The reaction O-SiH2I* + H2O → O-SiH2(OH)* + HI (co-reactant's ligand exchange; following O-H* + SiH2I2 → O-SiH2I* + HI; the grafted Si is bonded to one O of the surface) on OH-terminated α-cristobalite SiO2(101), 4.9 single SiOH/nm² (1.63 nm² cell) was studied in ωB97M-V//r2SCAN+rVV10 with a CCSD(T) cluster correction (remark: r2SCAN+rVV10 missed its lab check on barriers), where its reverse barrier (largest rise from a minimum to a saddle) equals 0.78 eV. α-Ga2O3 (R-3c) doped with Nb on 1.56% of the Ga sites (6.5×10²⁰ cm⁻³) (periodic array of neutral dopants, at the undoped r2SCAN lattice, no spin-orbit coupling) was studied in DFT (r2SCAN) (remark: not checked against measurements; dopant states pin the Fermi level, so the carrier count is an estimate), where its electron Fermi energy (EF − Ec) from the unperturbed host band structure at the same carrier concentration equals 0.374 eV and its g(EF) of the undoped host in the rigid-band model at equal electron concentration equals 6.5e+20 per eV per cm³. the elementary step Si3H8* ⟶ SiH3SiH2* + SiH3* on TaSi2(10-12) (Si termination) precovered with 7.9 CH3/nm² (1.53 nm² cell) was studied in optB88-vdW//rev-vdW-DF2 (remark: the same calculation in rev-vdW-DF2 missed its lab check on clean surfaces' barriers; the surface itself rearranges; the layer rearranges into a higher form than its reference, and a lower one may exist; an adsorbed state may be short-lived; the layer has a lower arrangement that the search missed; counts from the reactant's rearranged layer; the top may be too high, as its layer is in a higher form than the reactant's; further bonds break past the saddle), where its reverse activation energy relative to the separately adsorbed products equals 1.92 eV. Within rev-vdW-DF2//r2SCAN+rVV10, the ligand transfer F* + SiCl4 → Cl* + SiFCl3, which hands Cl to a top Zr atom (originally bonded to 5 F and 3 O; already with 1 Cl in place of as many F) on fluorinated (-111) facet of m-ZrO2 carrying 18.0 F per square nanometre (1.33 nm² cell) (remark: not checked against measurements; the product has a lower form; the starting surface has a lower form; the surface is metastable, as it has a lower form) is found to have a net reaction energy including product desorption, relative to the separated reactants of 1.10 eV and an E_des of the gaseous product of 0.72 eV. A Ga atom (bonded to 4 O; 3.26 Å from the defect) at interstitial H (charge -1; as H on metal; nearest metals Ga at 1.5 Å, Ga at 3.0 Å, Ga at 3.0 Å, Ga at 3.2 Å and Ga at 3.3 Å) in amorphous indium-gallium oxide (1:5 In:Ga) was studied in HSE06 on r2SCAN geometries (remark: such values missed their lab check; a learned potential made the glass; usually not the lowest form at this charge), where its ⁷¹Ga quadrupole coupling constant (C_Q) equals -12.9 MHz. the reaction ZrCp2* → Zr(cyclo[CCHCHCHCH])(Cp)* + H* on Al-terminated D023-ZrAl3(110) was studied in rev-vdW-DF2, where its breaking C-H bond distance at the TS equals 1.48 Å, its ν‡ (magnitude of the imaginary frequency, fixed slab) equals 1225 cm^-1, its net Bader charge of the adsorbate at the transition state equals -0.69 e and its ZPE(TS) − ZPE(reactant state) equals -0.16 eV. Within r2SCAN+rVV10, the etch step (*N)3Si(NH2) + HF(g) + H2O(g) → (*N)2SiF(NH2) + *NH + H2O(g) (HF breaking the Si-N back bond, with H2O as the proton's relay) on (10-10) surface of β-Si3N4 terminated by NH2 (4.5 nm⁻²) and NH (4.5 nm⁻²) (1.32 nm² cell) is found to have a newly formed Si–F bond distance in the product state of 1.62 Å and a newly formed N–H bond distance in the product state of 1.02 Å. Within r2SCAN+rVV10, the etch step (*Si)Si(OH)3 + H2O(g) + H2O(g) → *SiH + H2O(g) + Si(OH)4(g) (H2O breaking the last Si-Si back bond, with a second H2O as the proton's relay; once the site has reacted with 2 H2O) on Si(100)-(2×1):H with one H on each dimer atom (1.18 nm² cell) (remark: the saddle may be that of another motion) is found to have a zero-point correction to the activation barrier from the adsorbed state of -0.06 eV and a difference in zero-point vibrational energy between the transition state and the separated reactants of 0.15 eV. Within rev-vdW-DF2, the SiH2Cl2* → SiHCl2* + H* step on Ni-terminated δ-Ni2Si(100), indexed with b < a < c, at an Cl precoverage of 5.7 nm⁻² (1.05 nm² cell) (remark: this method missed its lab check on clean surfaces' barriers; the layer rearranges into a higher form than its reference, and a lower one may exist) is found to have an activation energy from the adsorbed reactant of 0.34 eV and a reverse activation energy relative to the separately adsorbed products of 0.53 eV. A C atom (in C2H6N; bonded to 3 H and N; one of 2 alike) of the adsorbed product of the step Ti(NMe2)4 → Ti(NMe2)3* + NMe2* on bare InP(110) surface (coverage 0.68 per nm²) was studied in HSE06 ΔSCF on r2SCAN+rVV10 geometries (remark: its lab check passed, but had no case like this; the product may have lower forms), where its BE(C 1s) relative to E_vac of the surface prior to adsorption (single-line experimental calibration) equals 289.66 eV. Within DFT (r2SCAN), B on Ga's site next to Te on As's site in zinc-blende GaAs (F-43m) (charge +1, C3v symmetry, local vibrational mode: the 2nd highest of 2) is found to have a change in harmonic wavenumber when the defect's boron-11 atom is replaced by boron-10 of 19.2 cm^-1. the gas-phase reaction Rh(iPr-amd)3 + NH3 → Rh(NH2)(iPr-amd)2 + HiPr-amd (iPr-amd: N,N'-diisopropylacetamidinato) was studied in transition-state theory on r2SCAN-D4//PBE0-D3(BJ) (remark: not checked against measurements; the saddle lies below the separated products; the barrier from the reactants' complex may be much higher), where its log10 of the pseudo-first-order rate coefficient (s⁻¹) at 200 °C under 100 Pa of the co-reactant equals -1.4, its log10 of the pseudo-first-order rate coefficient (s⁻¹) at 300 °C under 100 Pa of the co-reactant equals 0.9 and its log10 of the pseudo-first-order rate coefficient (s⁻¹) at 400 °C under 100 Pa of the co-reactant equals 1.8. A pair made of a Ga atom occupying an Al lattice site and a Si atom occupying an Al lattice site (Ga_Al–Si_Al) in 2H-aluminium nitride (in its lowest form at each charge) was studied in hybrid DFT (HSE06) (remark: not checked against measurements), where its lowest principal value of the defect elastic dipole, q = -1, Fermi energy at the valence-band maximum (expansion positive) equals 3.2 eV, its intermediate principal value of the elastic dipole tensor (positive = expansive) for charge state -1, Fermi level at the VBM equals 8.0 eV and its largest eigenvalue of the defect force-dipole tensor at charge -1, with the Fermi level at the valence band edge (positive when the defect expands the lattice) equals 13.3 eV. the reaction Mo((CH3)3CN)2(N(CH3)2)2* → Mo((CH3)3CN)2(N(CH3)2)* + N(CH3)2* on Mo(321) precovered with 1.8 (CH3)3CN per nm² (1.67 nm² cell) was studied in rev-vdW-DF2 (remark: this method missed its lab check on clean surfaces' barriers; it may split as it lands), where its activation energy from the adsorbed reactant equals 0.41 eV. A Ta atom (in Cl4Ta; bonded to 4 Cl, and to O of the surface) of the adsorbed product of the step O-H* + TaCl5 → O-TaCl4* + HCl on amorphous Ta2O5 with 4.7 OH groups/nm² (coverage 0.79 per nm²) was studied in PBEsol ΔSCF on r2SCAN+rVV10 geometries (remark: its lab check passed, but had no case like this; one small patch, and a learned potential made the glass; the surface is metastable, as it has a lower form; its calibration, in a metal, may not carry over; the product may have lower forms; less sure for a transition metal in a compound), where its BE(Ta 4f7/2) relative to E_vac of the surface prior to adsorption (single-line experimental calibration) equals 30.78 eV. HfO2 in the non-polar Pbcn orthorhombic phase with Mg at 3.12% of the cation sites and O vacancies at 1.56% (charge-compensating) plus 1.56% (uncompensated) of the O sites (stress-free, one quasi-random Hf31MgO62 cell) was studied in DFT-PBEsol (remark: not checked against measurements), where its energy relative to the polar orthorhombic Pca2_1 phase equals 84.5 meV per formula unit. Within rev-vdW-DF2, the CH2CCH adsorbate on the RhAl(110) slab with mixed Al–Rh termination and a pre-existing adlayer of 5.9 Al(CH3) units per nm² (1.01 nm² cell) (remark: an adsorbed state may be short-lived) is found to have a smallest bond length between C of the adsorbate and Rh of the surface of 2.10 Å, a smallest bond length between C of the adsorbate and Al of the surface of 2.24 Å, a longest carbon-hydrogen bond length in the adsorbate of 1.11 Å and a largest C-C bond length inside the adsorbate of 1.41 Å. Within hybrid DFT (HSE06), a pair made of a B atom occupying a Si lattice site and a Si-on-Hf antisite defect (B_Si–Si_Hf) in HfSiO4 (hafnium orthosilicate) (I4_1/amd) (charge 0, spin 1/2, about C1 symmetry, nucleus: O with 1 Si at 1.68 Å and 1 Hf at 2.49 Å, with the most spin) (remark: a lower, rearranged state exists) is found to have an a_iso(¹⁷O) of -59.4 MHz, an anisotropic ¹⁷O hyperfine coupling constant b (A∥ = a + 2b) of -115 MHz, a site spin magnetisation (Voronoi-cell integration) of 0.720 electrons, a local s-channel spin population (PAW-sphere projection) of 0.012 electrons and an integrated p spin density inside the atomic PAW sphere of 0.605 electrons. the reaction Cu(P(CH3)3)(Cp)* → Cu(cyclo[CCHCHCHCH])(P(CH3)3)* + H* on Al-terminated θ-CuAl2(001) precovered with 3.3 (Cp) per nm² (1.83 nm² cell) was studied in harmonic transition-state theory on rev-vdW-DF2 (remark: this method missed its lab check on clean surfaces' barriers; the surface itself rearranges; the layer rearranges into a higher form than its reference, and a lower one may exist; the search may have missed a lower arrangement of the layer; may be too fast, as any rise to the separated fragments isn't counted), where its log10(kf/s⁻¹) at 200 °C equals 2.4, its log10(kf/s⁻¹) at 300 °C equals 3.9 and its log10(kf/s⁻¹) at 400 °C equals 5.0. Within r2SCAN+rVV10, the reaction Mn(PF3)* + 2 Cl* → Mn vacancy + MnCl2(PF3)(g) at a top Mn atom (originally bonded to 5 Cl) on MnCl2 (10-14) (1.58 nm² cell) (remark: not checked against measurements) is found to have an energy to desorb the etch product of 2.92 eV. Within binary-encounter-Bethe (BEB) theory on G0W0 levels//ωB97X-D3(BJ), gaseous SiCl3(OPh) (name: trichloro(phenoxy)silane) (remark: not checked against measurements) is found to have a total electron impact ionisation cross-section at 70 eV of 27.2 Å², a total electron impact ionisation cross-section at 100 eV of 26.4 Å², a total electron impact ionisation cross-section at 200 eV of 20.8 Å², a total electron impact ionisation cross-section at 500 eV of 12.1 Å² and a total electron impact ionisation cross-section at 1000 eV of 7.32 Å². Si-for-Co substitution at the B20 CoSi(001)‖Ti(0001) coincidence interface (one antisite atom per 1.15 nm², matched at 6:15 surface cells, rotated by 0°, Ti strained by 3.4% and -0.5%) was studied in DFT (r2SCAN) (remark: not checked against measurements; an idealized interface, with no sites tried inside the Ti; the partner has distorted; r2SCAN probably overstates its magnetism; a lower, rearranged form isn't counted; may not be fully relaxed; the host has moments that may be an artifact; the interface was relaxed in a higher electronic state; the conductor would break within itself first), where its free-surface segregation energy of an antisite atom from a substitutional site in bulk CoSi to the CoSi fracture surface (negative if bound) equals -2.14 eV. The reaction Si-H + HCl → Si-Cl + H2 of one molecule with one Si-H bond in hydrogenated amorphous silicon carbonitride (SiCN:H) with 21% H (modelled as Si46N32C26H28) (at one 1.49 Å bond picked for a low transition state and for a low product, with the attacked Si bonded to 1 H, 2 N and 1 C, and the leaving H to 1 Si) was studied in rev-vdW-DF2 on r2SCAN+rVV10 geometries (remark: not checked against measurements; the glass is a bond-switching model; this glass's gap and easiest reactions may be those of defects), where its encounter complex energy relative to the infinitely separated molecule and glass equals -0.18 eV. Within DFT (r2SCAN), MoCo2B4 (Immm) (remark: not checked against measurements) is found to have an e-ph coupling constant of 0.181, a λtr along the a axis of 0.172, a transport e-ph coupling strength in the b direction, λtr,b of 0.213, a λtr,c of 0.180 and a logarithmic average phonon frequency ω_log of 35.1 meV. acetic acid adsorbed on GaN(0001), with H on three in four of the top Ga atoms (coverage 0.95 per nm², intact) was studied in r2SCAN+rVV10 (remark: not checked against measurements; the slab has an unscreened polarization field; at best metastable, as a reacted form is lower in r2SCAN+rVV10), where its adsorption energy, negative when adsorption is favourable equals -1.67 eV. A C atom (bonded to 3 H and N; one of 6 alike) of intact adsorbed HfCp(NMe2)3 on bare CoSi2(111), ending in a Si-Co-Si trilayer (coverage 0.91 per nm²) was studied in RPBE ΔSCF on r2SCAN+rVV10 geometries (remark: not checked against measurements; partly dissociated, with a bond stretched by over 18%), where its ΔBE(C 1s) vs. C bonded to 3 H and N in HfCp(NMe2)3(g) (adsorbate-free surface work function added) equals -0.29 eV. Within PBE0-D3(BJ)/SMD//B3LYP-D4, the aqueous cleavage of the Si-N bond of Si(SiH3)2(NH2)-NHSiH3 (a cluster model of silicon-rich nitride) by F⁻ (3 further explicit waters, etchant at 1 mol/L, associative path) (remark: this method missed its lab check; no saddle was found, so a constrained structure stands in for it) is found to have a free energy of the third transition state (Si-N bond breaking) with respect to the isolated reactants at 25 °C of 83.2 kJ mol⁻¹. NO adsorbed at the a-HfO2 surface with an F density of 6.7 per nm² (coverage 0.84 per nm², intact) was studied in RPBE-D3//r2SCAN+rVV10 (remark: not checked against measurements; one small patch, and a learned potential made the glass; the surface is metastable, as it has a lower form), where its adsorption energy, negative when adsorption is favourable equals -0.35 eV. a vacant N site near the interface of Si3N4 on both polar faces of GaN (6.0 Å into the GaN from interface 2, the N face, (000-1), of GaN against Si3N4) was studied in hybrid DFT (HSE06) (remark: one site in one model; a metastable level; this method missed its lab check), where its +3/+2 trap level above the GaN valence band edge equals 0.34 eV and its +2/+1 trap level above the GaN valence band edge equals 0.30 eV. Within HSE06 on r2SCAN geometries, an In atom (bonded to 5 O at 2.05 to 2.18 Å) in amorphous indium-gallium oxide (3:1 In:Ga) (defect-free, quenched sample 5) (remark: such values missed their lab check, which had only other elements; a learned potential made the glass; the sign means little, as η is near 1) is found to have an indium-115 quadrupolar coupling C_Q of 122 MHz. Within PBE0-D3(BJ)/SMD//B3LYP-D4, the aqueous cleavage of the Si-O bond of Si(CH3)2-O in the ring Si(CH3)2O(SiH2O) (a cluster model of a low-k organosilicate) by H3PO4 (3 further explicit waters, etchant at 1 mol/L, an alternative to the lowest path found, associative path) (remark: this method missed its lab check) is found to have a ΔG‡(25 °C, largest rise from reactants or any earlier minimum) of 53.4 kJ mol⁻¹. the wet-etch step in which aqueous F⁻ breaks the Hf-O bond of the HfO2 cluster model Hf(OH)3-OHf(OH)3 (2 further explicit waters, etchant at 1 mol/L, a path on which the metal first binds the new group) was studied in ωB97M-V/SMD//B3LYP-D4 (remark: this method missed its lab check; the metal has fewer neighbors than in many solids, so may react far more easily than its film; the metal may hold too few waters; ωB97M-V's barriers on metals are below measured ones; forms with a further bridge, which can be much lower, were left out), where its gas-phase electronic contribution to ΔG‡ at 25 °C equals 47.2 kJ mol⁻¹, its implicit solvation term in ΔG‡ (25 °C) equals 7.1 kJ mol⁻¹, its ΔZPE‡ at 25 °C equals -0.7 kJ mol⁻¹, its thermal enthalpy component of the free energy barrier at 25 °C equals -3.1 kJ mol⁻¹ and its entropic contribution (−TΔS‡) to the Gibbs free energy of activation at 25 °C equals 5.7 kJ mol⁻¹.